First-principles data

crystal  space group  functional  result  lab value
ZnInGeAs3  Cm  r²SCAN  crystal density 5.40 g/cm3; energy above the convex hull of competing phases 26 meV/atom; cohesion energy 2.98 eV atom⁻¹; total DOS at the Fermi energy 0.00 per eV per atom  -
potassium calcium iodide  Cmcm  r²SCAN  crystal density 3.75 g/cm3; energy above the convex hull of competing phases -1 meV/atom; cohesion energy 3.14 eV atom⁻¹  density 3.81 g/cm³
NaV4O8  Cm  r²SCAN+U  crystal density 4.07 g/cm3; energy above the convex hull of competing phases 47 meV/atom  -
Cr7RuN16  P-6m2  r²SCAN  crystal density 5.86 g/cm3; energy above the convex hull of competing phases 295 meV/atom; cohesion energy 4.69 eV atom⁻¹; total DOS at the Fermi energy 0.28 per eV per atom  -
YRh2  P63/mmc  r²SCAN+rVV10  crystal density 9.37 g/cm3; energy above the convex hull of competing phases 35 meV/atom; cohesion energy 6.06 eV atom⁻¹; total DOS at the Fermi energy 0.57 per eV per atom  -
Sc3MgAg4  P4/mmm  r²SCAN  crystal density 6.28 g/cm3; energy above the convex hull of competing phases 12 meV/atom; cohesion energy 3.41 eV atom⁻¹; total DOS at the Fermi energy 0.66 per eV per atom  -
SrHfZr2N4  R3m  r²SCAN  crystal density 8.00 g/cm3; energy above the convex hull of competing phases 19 meV/atom; cohesion energy 6.60 eV atom⁻¹; total DOS at the Fermi energy 0.21 per eV per atom  -
Ba2TiO4  I4/mmm  r²SCAN  crystal density 5.99 g/cm3; energy above the convex hull of competing phases 17 meV/atom; cohesion energy 6.13 eV atom⁻¹  Ba2TiO4 (P21/c): density 5.3 g/cm³ (pycnometric)